Calculated properties

| formula | space group | case | theory | remark | result |
|---|---|---|---|---|---|
| Ba<sub>3</sub>Mg<sub>2</sub> | P4/mmm, tetragonal | (101)-oriented surface, 8.4 Å thin film | r2SCAN+SOC | doubtful | average DOS within approximately ±0.2 eV of the Fermi level 1.190 states/eV per atom |
| Ba<sub>2</sub>MnS<sub>3</sub> | Pnma, orthorhombic | neutral Ba vacancy (10-fold site), 48 atoms per supercell | B3LYP | not the ground state; doubtful: the k-mesh, or the interpolation on it, may be too coarse | computed gap between the highest occupied and lowest unoccupied levels 0.245 eV |